Simulation summary

Task: estimate the G0W0@ωB97X-D3(BJ)//ωB97X-D3(BJ) result for gaseous BCl2(OH) (name: dichloro(hydroxy)borane) (remark: not checked against measurements).
Answer: binding energy of occupied level 9, counted from the highest, with levels of like energy grouped 20.1 eV, binding energy of occupied level 10, counted from the highest, with levels of like energy grouped 25.7 eV, binding energy of occupied level 11, counted from the highest, with levels of like energy grouped 26.4 eV and binding energy of occupied level 12, counted from the highest, with levels of like energy grouped 33.3 eV